Computed values

At the r²SCAN level, the (0 0 1) surface plane of barite (BaSO$_4$) (slab thickness = 7.1 Å) shows a theoretical electronic band gap of 6.07 eV.
At the r²SCAN level, V substituting for Pt (site 3 of 3) in a sheet of Pt2S3Se (1 in 12) shows a total magnetic moment per cell of 1 Bohr magnetons and a largest local spin magnetic moment μ$_{spin}$ of 1.103 Bohr magnetons.
At the HSE06 level, a film, in (10$\bar{1}$0) orientation, of Mg$_6$MnGa$_2$ (thickness: approx. 14 Å, indexing: ordered cell) (remark: not the ground state) shows a mean density of states in a window of roughly ±0.2 eV centred on E$_F$ of 0.408 states/eV per atom, an electron spin polarization in an energy window around E$_F$ of -3.82 % and a largest local spin magnetic moment μ$_{spin}$ of 4.356 Bohr magnetons.
At the r²SCAN level, $\mathrm{Cs_{K}}$ in tetragonal KAcCl$_4$ (P4/mmm) (1-in-4 replacement) shows a substitution energy of 0.15 eV.